Simulation summary

With B2GP-PLYP-D3(BJ)//ωB97X-D3(BJ), we obtain for the gas-phase dissociative electron attachment e⁻ + AlH(OiPr) → Al(OiPr) + H⁻ (remark: not checked against measurements) a thermochemical threshold at 0 K of 0.90 eV.
With CCSD(T)//ωB97X-D3(BJ), we obtain for the gas-phase dissociative electron attachment e⁻ + ZnH(SiMe3) → Zn(SiMe3) + H⁻ (remark: not checked against measurements) a thermochemical threshold at 0 K of 2.49 eV.